DFT results

At the DFT (r2SCAN) level, Ta substituting for Co at the coincidence interface of Si-terminated CoSi2(111) with N-terminated WC-type TaN(0001) (solute replacing Co, d = 1.0 Å from the interface plane, solute density 1/0.86 nm⁻², coincidence cell 7:12, twist 10.9°, ε(TaN) = -2.2%, -2.2%) (remark: not checked against measurements; an idealized interface, with no sites tried inside the TaN; may depend strongly on the coverage; a lower structure may exist; the clean interface may be only metastable) shows a segregation energy from its most stable form, off the lattice sites beside an empty Co site, in bulk CoSi2 (negative if bound) of -3.04 eV.
According to RPBE+D4, substitutional Ta at the Co site of the coincident-site heterointerface between Si-terminated CoSi2(111) and a two-layer graphene stack (one solute atom per 1.10 nm², matched at 3:7 surface cells, rotated by 10.9°, graphene strained by 0.1% and 0.1%) (remark: not checked against measurements; an idealized interface, with no sites tried inside the graphene; a lower, rearranged form isn't counted) has a segregation energy from its most stable form, off the lattice sites beside an empty Co site, in bulk CoSi2 (negative if bound) (most stable site) of -1.50 eV.
At the RPBE level, substitutional Mo on the Co site at the coincidence-site interface of Si-terminated CoSi2(111) and elemental Ru(0001) (area per solute 0.86 nm², surface cell ratio 7:13, relative rotation 5.2°, residual Ru strain 2% / 2%) (remark: not checked against measurements; an idealized interface, with no sites tried inside the Ru) shows a segregation energy from its most stable form, off the lattice sites beside an empty Co site, in bulk CoSi2 (negative if bound) (most stable site) of -1.59 eV.
At the DFT (r2SCAN) level, Mo replacing Co at the Σ5 (310) symmetric tilt boundary about [001] in fluorite-structured CoSi2 (solute swapped for a Co atom 0.2 Å from the plane of the boundary, one per 0.89 nm² of boundary area) (remark: not checked against measurements; a lower, rearranged form isn't counted) shows a segregation energy from its most stable form, off the lattice sites beside an empty Co site, in bulk CoSi2 (negative if bound) of -1.61 eV.